Computed values

Calculations on an O atom (neighbours Zn at 1.97 Å (which has 4 O), Zn at 2.05 Å (4 O), In at 2.09 Å (5 O), Zn at 2.13 Å (4 O); 3.0 Å from the defect) at an O vacancy holding two H (charge 0; as two H on metals; the missing O was bonded to 1 In, 1 Ga and 1 Zn; nearest metals Ga at 1.7 Å, Zn at 1.8 Å, In at 2.7 Å, Zn at 2.8 Å and In at 3.5 Å) in low-density amorphous structure of InGaZnO4 at 5.24 grams per cubic centimetre with LAK on r2SCAN geometries (remark: such values missed their lab check; a learned potential made the glass; the sign means little, as η is near 1) yield a ¹⁷O quadrupole coupling constant (C_Q) of 3.43 MHz and a quadrupolar asymmetry parameter ηQ of 0.82.